We ran r2SCAN+rVV10 on SrY3HfN5 (P21/m) and found that its volume per atom is 14.4 A^3/atom. When AgCo(SeO3)2 (R3) is calculated with r2SCAN+U, the volume per atom is 13.0 A^3/atom. We ran DFT (r2SCAN) on orthorhombic Ti2ReAl intermetallic (Cmcm) and found that its volume per atom is 15.4 A^3/atom. When monoclinic rhodium zirconium sulfide Rh2ZrS5 (C2/m) is calculated with r2SCAN+rVV10, the volume per atom is 18.7 A^3/atom. When LiHgAs (Pnma) is calculated with r2SCAN+rVV10, the volume per atom is 20.6 A^3/atom. When triclinic CrSiTeO7 (P-1) is calculated with r2SCAN+rVV10, the volume per atom is 11.1 A^3/atom. When Zn3Fe2Ga4Te12 (I-42m) is calculated with r2SCAN+rVV10, the volume per atom is 29.6 A^3/atom. We ran DFT (r2SCAN) on WB6 (R-3m) and found that its volume per atom is 7.9 A^3/atom.